Calculations on glassy As$_{5}$Se$_{72}$Sn$_{14}$Te$_{9}$ with r2SCAN+rVV10 (remark: a learned potential made the glass) yield a mean Born charge (As) of 1.79 e, a mean Born charge (Se) of -0.80 e, a mean Born charge (Sn) of 2.98 e and a mean Born charge (Te) of 0.72 e. With r2SCAN+rVV10, we obtain for glassy C$_{0.85}$Si$_{0.15}$ (ρ = 2.106 g/cm³) (remark: a learned potential made the glass) a harmonic heat capacity (100 K) of 0.181 J/(g K), a harmonic heat capacity (150 K) of 0.342 J/(g K), a harmonic heat capacity (200 K) of 0.503 J/(g K), a harmonic heat capacity (250 K) of 0.652 J/(g K), a harmonic heat capacity (300 K) of 0.785 J/(g K) and a harmonic heat capacity (400 K) of 1.01 J/(g K).